Simulation summary

With HSE06 hybrid DFT, we obtain for substitutional C on the Si site near the SiO2/4H-SiC(11-20) interface (0.9 Å into the 4H-SiC from interface 1, at a site bonded to 3 C + 1 O) (remark: one site in one model; one charge is only metastable; this method missed its lab check) a (+2/+1) charge transition level above the VBM of 4H-SiC of -0.40 eV, a thermodynamic charge-transition level ε(+2/+1) below the conduction-band minimum of 4H-SiC of 3.54 eV, a (+2/+1) charge transition level above the VBM of amorphous SiO2 of 2.00 eV, a trap depth below the conduction band of amorphous SiO2, +2/+1 transition of 5.47 eV, a (+1/0) charge transition level above the VBM of 4H-SiC of -0.27 eV and a thermodynamic charge-transition level ε(+1/0) below the conduction-band minimum of 4H-SiC of 3.41 eV.